Simulation summary

r²SCAN gives monoclinic La₈Au₂Zn (C2/m, No. 12) a La 5d orbital occupancy per atom of 2.4, an occupied La 5d band center relative to the Fermi level of -1.24 eV, a La 4f orbital occupancy per atom of 0.1, an occupied La 4f band center relative to the Fermi level of -1.02 eV, an Au 5d orbital occupancy per atom of 9.4 and an occupied Au 5d band center relative to the Fermi level of -4.97 eV.

r²SCAN gives cubic Ba₂AlNpS₆ (Fm-3m, No. 225) a S 3p orbital occupancy per atom of 4.8 and an occupied S 3p band center relative to the Fermi level of -2.56 eV.

r2SCAN+U+rVV10 gives NaTlCuCl6 (C2) a Tl 6s orbital occupancy per atom of 1.0, a centre of gravity of the occupied Tl 6s states with respect to the top of the valence band of -5.93 eV, a Tl 6p orbital occupancy per atom of 1.3, a Cu 3d orbital occupancy per atom of 9.3, a centre of gravity of the occupied Cu 3d states with respect to the top of the valence band of -3.20 eV and a Cl 3p orbital occupancy per atom of 5.5.

r2SCAN+rVV10 gives C24H37AuCl4O10 (P-1) an O 2p orbital occupancy per atom of 4.5, a centre of gravity of the occupied O 2p states with respect to the top of the valence band of -5.19 eV, a Cl 3p orbital occupancy per atom of 5.4 and a centre of gravity of the occupied Cl 3p states with respect to the top of the valence band of -2.89 eV.

r²SCAN predicts that Hf4GaC2 (Cmcm) has a C 2p orbital occupancy per atom of 3.4 and an occupied C 2p band center relative to the Fermi level of -3.27 eV.

r²SCAN predicts that tetragonal Sc₂Co (I4/mmm, No. 139) has a Sc 3d orbital occupancy per atom of 1.9, an occupied Sc 3d band center relative to the Fermi level of -1.59 eV, a Co 3d orbital occupancy per atom of 7.8 and an occupied Co 3d band center relative to the Fermi level of -2.18 eV.

r²SCAN gives orthorhombic Hf₄AuAl₃ (Pmm2, No. 25) a Hf 5d orbital occupancy per atom of 3.1, an occupied Hf 5d band center relative to the Fermi level of -1.81 eV, an Au 5d orbital occupancy per atom of 9.5, an occupied Au 5d band center relative to the Fermi level of -5.56 eV, an Al 3p orbital occupancy per atom of 2.4 and an occupied Al 3p band center relative to the Fermi level of -2.88 eV.

r²SCAN gives hexagonal YCu₂Ga₃ (P6/mmm, No. 191) an Y 4d orbital occupancy per atom of 2.2, an occupied Y 4d band center relative to the Fermi level of -2.70 eV, a Cu 3d orbital occupancy per atom of 9.7, an occupied Cu 3d band center relative to the Fermi level of -4.01 eV, a Ga 4s orbital occupancy per atom of 1.0 and an occupied Ga 4s band center relative to the Fermi level of -7.56 eV.

r2SCAN+rVV10 predicts that monoclinic C₄H₈N₃O₃P (P2₁, No. 4) has an O 2p orbital occupancy per atom of 5.0, a centre of gravity of the occupied O 2p states with respect to the top of the valence band of -2.96 eV, a N 2p orbital occupancy per atom of 3.7 and a centre of gravity of the occupied N 2p states with respect to the top of the valence band of -4.96 eV.

r²SCAN predicts that monoclinic Ba₃SbO₆ (P2₁/c, No. 14) has a Ba 5p orbital occupancy per atom of 5.9, an occupied Ba 5p band center relative to the Fermi level of -10.57 eV, a Sb 5s orbital occupancy per atom of 0.7, an occupied Sb 5s band center relative to the Fermi level of -6.64 eV, a Sb 5p orbital occupancy per atom of 1.0 and an occupied Sb 5p band center relative to the Fermi level of -3.56 eV.

r2SCAN+rVV10 predicts that trigonal CsPbHoCl₆ (P312, No. 149) has a Cl 3p orbital occupancy per atom of 5.5 and a centre of gravity of the occupied Cl 3p states with respect to the top of the valence band of -1.61 eV.

r²SCAN predicts that cubic Ba₂EuReO₆ (Fm-3m, No. 225) has a Ba 5p orbital occupancy per atom of 5.9, an occupied Ba 5p band center relative to the Fermi level of -13.70 eV, a Eu 5d orbital occupancy per atom of 1.2, an occupied Eu 5d band center relative to the Fermi level of -4.79 eV, a Eu 4f orbital occupancy per atom of 6.6 and an occupied Eu 4f band center relative to the Fermi level of -0.46 eV.

r2SCAN+rVV10 gives triclinic C₂₄H₃₄N₂O₁₀ (P-1, No. 2) a N 2p orbital occupancy per atom of 3.5 and a centre of gravity of the occupied N 2p states with respect to the top of the valence band of -6.94 eV.

r²SCAN gives tetragonal Pd₅CdAs (P4/mmm, No. 123) a Pd 4d orbital occupancy per atom of 9.3, an occupied Pd 4d band center relative to the Fermi level of -2.59 eV, a Cd 4d orbital occupancy per atom of 10, an occupied Cd 4d band center relative to the Fermi level of -8.49 eV, an As 4s orbital occupancy per atom of 1.6 and an occupied As 4s band center relative to the Fermi level of -12.13 eV.

r²SCAN predicts that orthorhombic SrAl₂(PO₄)₂F₂ (P2₁2₁2₁, No. 19) has an Al 3p orbital occupancy per atom of 0.7, a centre of gravity of the occupied Al 3p states with respect to the top of the valence band of -5.16 eV, a P 3p orbital occupancy per atom of 1.1, a centre of gravity of the occupied P 3p states with respect to the top of the valence band of -5.04 eV, an O 2p orbital occupancy per atom of 5.1 and a centre of gravity of the occupied O 2p states with respect to the top of the valence band of -2.66 eV.

r2SCAN+rVV10 gives monoclinic KTlZrS₃ (P2₁/m, No. 11) a S 3p orbital occupancy per atom of 4.8 and a centre of gravity of the occupied S 3p states with respect to the top of the valence band of -2.35 eV.

r²SCAN predicts that orthorhombic SrAg₂InGa (Imm2, No. 44) has a Ga 4s orbital occupancy per atom of 1.3, an occupied Ga 4s band center relative to the Fermi level of -6.41 eV, a Ga 4p orbital occupancy per atom of 2.7 and an occupied Ga 4p band center relative to the Fermi level of -2.44 eV.

r²SCAN predicts that orthorhombic ScZr₂Ni (Cmcm, No. 63) has a Sc 3d orbital occupancy per atom of 1.7, an occupied Sc 3d band center relative to the Fermi level of -1.38 eV, a Zr 4d orbital occupancy per atom of 3.3, an occupied Zr 4d band center relative to the Fermi level of -1.49 eV, a Ni 3d orbital occupancy per atom of 8.8 and an occupied Ni 3d band center relative to the Fermi level of -2.41 eV.

r²SCAN gives tetragonal HfRh₆Sb (P4/mmm, No. 123) a Sb 5p orbital occupancy per atom of 3.0 and an occupied Sb 5p band center relative to the Fermi level of -5.24 eV.

r2SCAN+U gives quadruple perovskite PrMn₇O₁₂ (R-3, No. 148) a Pr 5d orbital occupancy per atom of 1.2, an occupied Pr 5d band center relative to the Fermi level of -4.73 eV, a Mn 3d orbital occupancy per atom of 4.9, an occupied Mn 3d band center relative to the Fermi level of -4.69 eV, an O 2p orbital occupancy per atom of 5.1 and an occupied O 2p band center relative to the Fermi level of -4.51 eV.

r²SCAN gives tetragonal TaRhGa₂ (P4/mmm, No. 123) a Ga 4p orbital occupancy per atom of 2.1 and an occupied Ga 4p band center relative to the Fermi level of -4.33 eV.

r2SCAN+U predicts that tetragonal CoTaWO₆ (P4₂nm, No. 102) has a Co 3d orbital occupancy per atom of 7.2, a centre of gravity of the occupied Co 3d states with respect to the top of the valence band of -3.22 eV, a Ta 5d orbital occupancy per atom of 2.3, a centre of gravity of the occupied Ta 5d states with respect to the top of the valence band of -5.47 eV, a W 5d orbital occupancy per atom of 3.2 and a centre of gravity of the occupied W 5d states with respect to the top of the valence band of -4.82 eV.

r²SCAN predicts that rhombohedral Li₂CeTeO₆ (R-3, No. 148) has a Ce 5d orbital occupancy per atom of 1.4, a centre of gravity of the occupied Ce 5d states with respect to the top of the valence band of -2.81 eV, a Ce 4f orbital occupancy per atom of 0.9, a centre of gravity of the occupied Ce 4f states with respect to the top of the valence band of -1.17 eV, a Te 5s orbital occupancy per atom of 0.7 and a centre of gravity of the occupied Te 5s states with respect to the top of the valence band of -8.58 eV.

r2SCAN+rVV10 gives monoclinic Na₂SrI₂Br₂ (C2/m, No. 12) an I 5p orbital occupancy per atom of 5.7, a centre of gravity of the occupied I 5p states with respect to the top of the valence band of -1.03 eV, a Br 4p orbital occupancy per atom of 5.8 and a centre of gravity of the occupied Br 4p states with respect to the top of the valence band of -2.39 eV.